(110) tetragonal Y₂MgCu₂ surface [P4/mbm], outermost layer 2 Mg, subsurface Y and, on the other side, outermost layer Y, subsurface Cu | r2SCAN | mean surface excess energy per unit area 1.21 J/m^2 | mean tensile surface stress τ (in-plane average) 0.3 N/m
(211) tetragonal BiCu₂O₄ surface [I4₁/a], outermost layer BiO, subsurface O, from the bulk band edges | HSE06 | valence band maximum below the vacuum level 5.9 eV
ThPtGa [P-62m], dilute Mn solute | r2SCAN (remark: it replaces Ga) | solution enthalpy at the solid solubility limit 0.14 eV | volume change 1.8 Å³ per solute atom | solute magnetic moment 4.2 Bohr magnetons
Ta2NbMoB4 [Amm2], (001) surface, ending in NbMo over 2 B | r2SCAN | work function Φ 3.8 eV
orthorhombic PdSe₈Cl₂ [Pbca] | HSE06 | calculated monolayer energy gap 2.41 eV
(101) orthorhombic Pr₄N₂Te₃ surface [Pnma], outermost layer 2 Te, subsurface Te, from the bulk band edges | HSE06 (remark: 4f levels left out) | E_vac − E_CBM 3.1 eV
SnO, Ag migration by the interstitial mechanism, tetragonal, charge +1 | RPA+ on HSE06's orbitals (remark: this method missed its lab check) | migration barrier in the (0 0 1) plane 0.36 eV
(001) tetragonal AgCuInGaTe₄ surface [I4̄], outermost layer a half layer of Te, subsurface CuIn and, on the other side, outermost layer a half layer of Te, subsurface AgGa | r2SCAN+rVV10 | mean surface excess energy per unit area 0.63 J/m^2 | mean tensile surface stress τ (in-plane average) 0.7 N/m
(101) tetragonal BaGd₂PdO₅ surface [P4/mbm], outermost layer Gd, subsurface 2 O, from the bulk band edges | HSE06 | valence band maximum below the vacuum level 4.8 eV
(100) monoclinic CsHSO₄ surface, outermost layer O, subsurface O and Cs, from the bulk band edges | r2SCAN | valence band maximum below the vacuum level 7.3 eV
hexagonal BN, Alᵢ defect | DD-RSH-CAM | ε(3+/+) − E_v 2.27 eV | E_c − ε(3+/+) 4.47 eV | ε(+/0) − E_v 4.77 eV | E_c − ε(+/0) 1.97 eV | ε(0/-) − E_v 5.61 eV | E_c − ε(0/-) 1.13 eV
(101̄2) trigonal CaMg₂As₂ surface [P3̄m1], outermost layer As, subsurface Mg | r2SCAN | Δz of surface As (positive away from the slab center) -0.05 Å
(110) tetragonal SrMg₄Ag₂ surface [P4₂/mnm], outermost layer Ag (out of Mg₂Ag), subsurface 2 Mg (out of Mg₂Ag) and 2 Mg | r2SCAN | work function Φ 3.6 eV
nordenskiöldine (CaSn(BO₃)₂), Vac_B defect, Δμ at the growth limit of lowest defect ΔH_f | r2SCAN with HSE06 band edges (remark: further charges may be stable) | formation energy at the VBM for charge state -3 14.85 eV
PrTeCl [P4/nmm], (111) surface, ending in Pr over Te | r2SCAN+rVV10 | Δz of surface Pr (positive away from the slab center) -0.44 Å
(100) orthorhombic CaCu₂Al₅ surface [Immm], outermost layer CaCu₂Al₅, subsurface CaCu₂Al₅ | r2SCAN | surface energy γ 1.3 J/m^2
perovskite CaSnO₃, (Ca_Sn + Sn_Ca) defect complex, charge: 0 | r2SCAN | antisite pair formation energy (nearby sites) 2.33 eV
6H-BaRuO3 [P63/mmc], (0001) surface, ending in 3 O over Ba | r2SCAN | work function Φ 4.1 eV
CdSnP₂ chalcopyrite, Li_Cd defect | HSE06 | ε(0/-) − E_v 0.03 eV | E_c − ε(0/-) 1.17 eV
rhombohedral PbMg₃Br₈ [R3̄m] | r2SCAN+rVV10 | Mg–Br nearest-neighbor distance 2.69 Å | Pb–Br nearest-neighbor distance 2.96 Å
tetragonal ordered BeTe₀.₅S₀.₅ [I4̄2d], Hᵢ defect | r2SCAN with HSE06 band edges | ε(+/-) − E_v 1.26 eV | E_c − ε(+/-) 1.73 eV
AlAs, Si–vacancy pair moving on the Al sublattice, 2- charge state | RPA+ on r2SCAN's orbitals (remark: r2SCAN's gap at that k-point is only 0.24 eV in one structure, and the RPA is unsure at small gaps; this method missed its lab check) | migration barrier in all three dimensions 2.41 eV
LaZn2InAl [I-4m2], (001) surface, ending in Zn over InAl | r2SCAN | work function Φ 3.9 eV
theta-Al₂O₃ [C2/m], Mg_Al-N_O complex | HSE06 | association energy (> 0 is attractive) for Mg_Al⁰ + N_O²⁺ → (Mg_Al–N_O)²⁺ 1.41 eV | association energy (> 0 is attractive) for Mg_Al⁻ + N_O²⁺ → (Mg_Al–N_O)⁺ 1.29 eV | association energy (> 0 is attractive) for Mg_Al⁻ + N_O⁺ → (Mg_Al–N_O)⁰ 0.33 eV | association energy (> 0 is attractive) for Mg_Al⁻ + N_O⁰ → (Mg_Al–N_O)⁻ -0.29 eV | association energy (> 0 is attractive) for Mg_Al⁻ + N_O⁻ → (Mg_Al–N_O)²⁻ -1.04 eV